DFT results

crystal, system, theory, remark, Fermi level above the conduction band edge (undoped host with as many electrons in rigid bands) [eV], density of states at the Fermi level (undoped host with as many electrons in rigid bands) [per eV per cm³]
F-43m InAs host with sulfur incorporated at 3.7% of the arsenic lattice positions (6.6×10²⁰ cm⁻³), "neutral dopant repeated periodically, cell clamped at the dopant-free r2SCAN+rVV10 lattice, SO coupling ignored", TASK on r2SCAN geometries, not checked against measurements, 1.285, 3.5e+21
InGaZnO4 (space group R3m) doped with 3.1×10²¹ cm⁻³ Zr on 25% of the In sites, "crystal with separate Ga and Zn layers, neutral dopants in a periodic supercell, undoped r2SCAN lattice parameters, without SOC", TASK on r2SCAN geometries, not checked against measurements, 1.899, 3.3e+21